Relaxed structures from a DFT study of these cases, among others:
- a bilayer of PtSSe (Se-Pt-S from the bottom) on PtS2 in AbC AcB stacking; sites lettered from the bottom, anions in capitals, strained to a common lattice
- a bilayer of PtSSe (Se-Pt-S from the bottom) on PtS2 in AbC BaC stacking; sites lettered from the bottom, anions in capitals, strained to a common lattice
- a bilayer of PtSSe (Se-Pt-S from the bottom) on PtS2 midway between AbC AcB and AbC BaC stacking; sites lettered from the bottom, anions in capitals, strained to a common lattice
- a bilayer of PtSSe (Se-Pt-S from the bottom) on PtS2 in AbC CbA stacking; sites lettered from the bottom, anions in capitals, strained to a common lattice
- a bilayer of PtSSe (Se-Pt-S from the bottom) on PtS2 sliding from AbC AcB to AbC BaC stacking; sites lettered from the bottom, anions in capitals, strained to a common lattice
- a bilayer of PtSSe (Se-Pt-S from the bottom) on PtS2 with its upper layer shifted 1/6 of the cell's long diagonal from AbC CbA stacking; sites lettered from the bottom, anions in capitals, strained to a common lattice
- a bilayer of PtSSe (Se-Pt-S from the bottom) on PtS2 with its upper layer shifted 5/12 of the cell's long diagonal from AbC CbA stacking; sites lettered from the bottom, anions in capitals, strained to a common lattice
- a bilayer of PtSSe (Se-Pt-S from the bottom) on PtS2 with its upper layer shifted 7/12 of the cell's long diagonal from AbC CbA stacking; sites lettered from the bottom, anions in capitals, strained to a common lattice

They can include metastable forms, forms that only their symmetry keeps from distorting, and reference structures, such as a clean host or a free molecule. Many lattices were held, and may come from another functional.

A free-standing sheet (2 Pt, 3 S and 1 Se atoms), relaxed in r2SCAN+rVV10:
6
Lattice="3.0872 -1.7824 0 3.0872 1.7824 0 0 0 23" pbc="T T F"
S 0 0 7.056
Pt 2.058 0 8.284
S 4.116 0 9.511
Se 4.116 0 13.317
Pt 2.058 0 14.697
S 0 0 15.944

A free-standing sheet (2 Pt, 3 S and 1 Se atoms), relaxed in r2SCAN+rVV10 with the layers' lateral shift held:
6
Lattice="3.0872 -1.7824 0 3.0872 1.7824 0 0 0 23" pbc="T T F"
S 0.002 0 7.216
Pt 2.06 0 8.445
S 4.113 0 9.671
Se 5.149 0 13.158
Pt 3.086 0 14.537
S 1.027 0 15.784

A free-standing sheet (2 Pt, 3 S and 1 Se atoms), relaxed in r2SCAN+rVV10:
6
Lattice="3.0872 -1.7824 0 3.0872 1.7824 0 0 0 23" pbc="T T F"
S 0 0 7.475
Pt 2.058 0 8.706
S 4.116 0 9.928
Se 0 0 12.9
Pt 4.116 0 14.276
S 2.058 0 15.525

A free-standing sheet (2 Pt, 3 S and 1 Se atoms), relaxed in r2SCAN+rVV10 with the layers' lateral shift held:
6
Lattice="3.0872 -1.7824 0 3.0872 1.7824 0 0 0 23" pbc="T T F"
S 0 0 7.432
Pt 2.056 0 8.662
S 4.119 0 9.885
Se 0.513 0 12.944
Pt 4.631 0 14.32
S 2.574 0 15.568

A free-standing sheet (2 Pt, 3 S and 1 Se atoms), relaxed in r2SCAN+rVV10 with the layers' lateral shift held:
6
Lattice="3.0872 -1.7824 0 3.0872 1.7824 0 0 0 23" pbc="T T F"
S 0.001 0 7.388
Pt 2.056 0 8.618
S 4.117 0 9.843
Se 1.029 0 12.987
Pt 5.144 0 14.363
S 3.088 0 15.611

A free-standing sheet (2 Pt, 3 S and 1 Se atoms), relaxed in r2SCAN+rVV10 with the layers' lateral shift held:
6
Lattice="3.0872 -1.7824 0 3.0872 1.7824 0 0 0 23" pbc="T T F"
S 0.001 0 7.409
Pt 2.058 0 8.639
S 4.115 0 9.865
Se 1.545 0 12.966
Pt 5.658 0 14.341
S 3.602 0 15.59

A free-standing sheet (2 Pt, 3 S and 1 Se atoms), relaxed in r2SCAN+rVV10:
6
Lattice="3.0872 -1.7824 0 3.0872 1.7824 0 0 0 23" pbc="T T F"
S 0 0 7.443
Pt 2.058 0 8.672
S 4.116 0 9.898
Se 2.058 0 12.933
Pt 0 0 14.307
S 4.116 0 15.557

A free-standing sheet (2 Pt, 3 S and 1 Se atoms), relaxed in r2SCAN+rVV10 with the layers' lateral shift held:
6
Lattice="3.0872 -1.7824 0 3.0872 1.7824 0 0 0 23" pbc="T T F"
S 6.173 0 7.212
Pt 2.057 0 8.44
S 4.119 0 9.667
Se 3.084 0 13.162
Pt 1.031 0 14.541
S 5.147 0 15.788

A free-standing sheet (2 Pt, 3 S and 1 Se atoms), relaxed in rev-vdW-DF2:
6
Lattice="3.1045 -1.7924 0 3.1045 1.7924 0 0 0 23" pbc="T T F"
S 0 0 7.098
Pt 2.07 0 8.327
S 4.139 0 9.556
Se 4.139 0 13.264
Pt 2.07 0 14.654
S 0 0 15.902

A free-standing sheet (2 Pt, 3 S and 1 Se atoms), relaxed in rev-vdW-DF2 with the layers' lateral shift held:
6
Lattice="3.1045 -1.7924 0 3.1045 1.7924 0 0 0 23" pbc="T T F"
S 0.002 0 7.262
Pt 2.072 0 8.493
S 4.135 0 9.72
Se 5.178 0 13.1
Pt 3.103 0 14.489
S 1.033 0 15.737

A free-standing sheet (2 Pt, 3 S and 1 Se atoms), relaxed in rev-vdW-DF2:
6
Lattice="3.1045 -1.7924 0 3.1045 1.7924 0 0 0 23" pbc="T T F"
S 0 0 7.54
Pt 2.07 0 8.773
S 4.139 0 9.996
Se 0 0 12.823
Pt 4.139 0 14.21
S 2.07 0 15.46

A free-standing sheet (2 Pt, 3 S and 1 Se atoms), relaxed in rev-vdW-DF2 with the layers' lateral shift held:
6
Lattice="3.1045 -1.7924 0 3.1045 1.7924 0 0 0 23" pbc="T T F"
S 0 0 7.493
Pt 2.067 0 8.725
S 4.142 0 9.95
Se 0.516 0 12.87
Pt 4.656 0 14.256
S 2.589 0 15.506

A free-standing sheet (2 Pt, 3 S and 1 Se atoms), relaxed in rev-vdW-DF2 with the layers' lateral shift held:
6
Lattice="3.1045 -1.7924 0 3.1045 1.7924 0 0 0 23" pbc="T T F"
S 0.001 0 7.447
Pt 2.068 0 8.679
S 4.14 0 9.905
Se 1.035 0 12.917
Pt 5.173 0 14.302
S 3.106 0 15.552

A free-standing sheet (2 Pt, 3 S and 1 Se atoms), relaxed in rev-vdW-DF2 with the layers' lateral shift held:
6
Lattice="3.1045 -1.7924 0 3.1045 1.7924 0 0 0 23" pbc="T T F"
S 0.002 0 7.468
Pt 2.069 0 8.7
S 4.138 0 9.928
Se 1.554 0 12.896
Pt 5.69 0 14.279
S 3.622 0 15.53

A free-standing sheet (2 Pt, 3 S and 1 Se atoms), relaxed in rev-vdW-DF2:
6
Lattice="3.1045 -1.7924 0 3.1045 1.7924 0 0 0 23" pbc="T T F"
S 0 0 7.504
Pt 2.07 0 8.736
S 4.139 0 9.965
Se 2.07 0 12.861
Pt 0 0 14.242
S 4.139 0 15.494

A free-standing sheet (2 Pt, 3 S and 1 Se atoms), relaxed in rev-vdW-DF2 with the layers' lateral shift held:
6
Lattice="3.1045 -1.7924 0 3.1045 1.7924 0 0 0 23" pbc="T T F"
S 6.207 0 7.256
Pt 2.068 0 8.486
S 4.143 0 9.714
Se 3.101 0 13.107
Pt 1.037 0 14.495
S 5.176 0 15.744

A free-standing sheet (2 Pt, 3 S and 1 Se atoms), relaxed in optB86b-vdW:
6
Lattice="3.1021 -1.791 0 3.1021 1.791 0 0 0 23" pbc="T T F"
S 0 0 7.098
Pt 2.068 0 8.328
S 4.136 0 9.557
Se 4.136 0 13.263
Pt 2.068 0 14.653
S 0 0 15.902

A free-standing sheet (2 Pt, 3 S and 1 Se atoms), relaxed in optB86b-vdW with the layers' lateral shift held:
6
Lattice="3.1021 -1.791 0 3.1021 1.791 0 0 0 23" pbc="T T F"
S 0.002 0 7.26
Pt 2.071 0 8.491
S 4.132 0 9.719
Se 5.174 0 13.101
Pt 3.1 0 14.491
S 1.032 0 15.74

A free-standing sheet (2 Pt, 3 S and 1 Se atoms), relaxed in optB86b-vdW:
6
Lattice="3.1021 -1.791 0 3.1021 1.791 0 0 0 23" pbc="T T F"
S 0 0 7.533
Pt 2.068 0 8.767
S 4.136 0 9.991
Se 0 0 12.828
Pt 4.136 0 14.215
S 2.068 0 15.466

A free-standing sheet (2 Pt, 3 S and 1 Se atoms), relaxed in optB86b-vdW with the layers' lateral shift held:
6
Lattice="3.1021 -1.791 0 3.1021 1.791 0 0 0 23" pbc="T T F"
S 0 0 7.487
Pt 2.065 0 8.72
S 4.139 0 9.946
Se 0.515 0 12.874
Pt 4.653 0 14.261
S 2.587 0 15.512

A free-standing sheet (2 Pt, 3 S and 1 Se atoms), relaxed in optB86b-vdW with the layers' lateral shift held:
6
Lattice="3.1021 -1.791 0 3.1021 1.791 0 0 0 23" pbc="T T F"
S 0.001 0 7.442
Pt 2.066 0 8.674
S 4.137 0 9.901
Se 1.034 0 12.92
Pt 5.169 0 14.306
S 3.103 0 15.557

A free-standing sheet (2 Pt, 3 S and 1 Se atoms), relaxed in optB86b-vdW with the layers' lateral shift held:
6
Lattice="3.1021 -1.791 0 3.1021 1.791 0 0 0 23" pbc="T T F"
S 0.002 0 7.463
Pt 2.068 0 8.695
S 4.135 0 9.924
Se 1.553 0 12.9
Pt 5.685 0 14.284
S 3.619 0 15.536

A free-standing sheet (2 Pt, 3 S and 1 Se atoms), relaxed in optB86b-vdW:
6
Lattice="3.1021 -1.791 0 3.1021 1.791 0 0 0 23" pbc="T T F"
S 0 0 7.499
Pt 2.068 0 8.731
S 4.136 0 9.961
Se 2.068 0 12.864
Pt 0 0 14.247
S 4.136 0 15.5

A free-standing sheet (2 Pt, 3 S and 1 Se atoms), relaxed in optB86b-vdW with the layers' lateral shift held:
6
Lattice="3.1021 -1.791 0 3.1021 1.791 0 0 0 23" pbc="T T F"
S 6.202 0 7.253
Pt 2.066 0 8.484
S 4.14 0 9.713
Se 3.098 0 13.108
Pt 1.036 0 14.497
S 5.172 0 15.746

A free-standing sheet (2 Pt, 3 S and 1 Se atoms), relaxed in LDA:
6
Lattice="3.0789 -1.7776 0 3.0789 1.7776 0 0 0 23" pbc="T T F"
S 0 0 7.176
Pt 2.053 0 8.371
S 4.105 0 9.566
Se 4.105 0 13.255
Pt 2.053 0 14.612
S 0 0 15.824

A free-standing sheet (2 Pt, 3 S and 1 Se atoms), relaxed in LDA with the layers' lateral shift held:
6
Lattice="3.0789 -1.7776 0 3.0789 1.7776 0 0 0 23" pbc="T T F"
S 0.001 0 7.365
Pt 2.055 0 8.561
S 4.102 0 9.755
Se 5.135 0 13.066
Pt 3.077 0 14.422
S 1.025 0 15.635

A free-standing sheet (2 Pt, 3 S and 1 Se atoms), relaxed in LDA:
6
Lattice="3.0789 -1.7776 0 3.0789 1.7776 0 0 0 23" pbc="T T F"
S 0 0 7.688
Pt 2.053 0 8.887
S 4.105 0 10.08
Se 0 0 12.741
Pt 4.105 0 14.096
S 2.053 0 15.311

A free-standing sheet (2 Pt, 3 S and 1 Se atoms), relaxed in LDA with the layers' lateral shift held:
6
Lattice="3.0789 -1.7776 0 3.0789 1.7776 0 0 0 23" pbc="T T F"
S 0 0 7.639
Pt 2.049 0 8.839
S 4.108 0 10.031
Se 0.511 0 12.79
Pt 4.618 0 14.144
S 2.568 0 15.359

A free-standing sheet (2 Pt, 3 S and 1 Se atoms), relaxed in LDA with the layers' lateral shift held:
6
Lattice="3.0789 -1.7776 0 3.0789 1.7776 0 0 0 23" pbc="T T F"
S 0.002 0 7.588
Pt 2.05 0 8.787
S 4.106 0 9.981
Se 1.026 0 12.842
Pt 5.13 0 14.195
S 3.081 0 15.41

A free-standing sheet (2 Pt, 3 S and 1 Se atoms), relaxed in LDA with the layers' lateral shift held:
6
Lattice="3.0789 -1.7776 0 3.0789 1.7776 0 0 0 23" pbc="T T F"
S 0.002 0 7.61
Pt 2.052 0 8.808
S 4.104 0 10.005
Se 1.541 0 12.821
Pt 5.642 0 14.172
S 3.593 0 15.388

A free-standing sheet (2 Pt, 3 S and 1 Se atoms), relaxed in LDA:
6
Lattice="3.0789 -1.7776 0 3.0789 1.7776 0 0 0 23" pbc="T T F"
S 0 0 7.648
Pt 2.053 0 8.846
S 4.105 0 10.044
Se 2.053 0 12.783
Pt 0 0 14.132
S 4.105 0 15.349

A free-standing sheet (2 Pt, 3 S and 1 Se atoms), relaxed in LDA with the layers' lateral shift held:
6
Lattice="3.0789 -1.7776 0 3.0789 1.7776 0 0 0 23" pbc="T T F"
S 6.156 0 7.356
Pt 2.051 0 8.552
S 4.108 0 9.747
Se 3.076 0 13.074
Pt 1.029 0 14.43
S 5.132 0 15.644

A free-standing sheet (2 Pt, 3 S and 1 Se atoms), relaxed in r2SCAN+rVV10 with the layers' lateral shift held:
6
Lattice="3.0872 -1.7824 0 3.0872 1.7824 0 0 0 23" pbc="T T F"
S 3.088 1.781 7.31
Pt 2.057 -0.002 8.539
S 4.117 0.004 9.764
Se 1.029 0.442 13.065
Pt 5.145 0.447 14.443
S 3.088 0.448 15.691
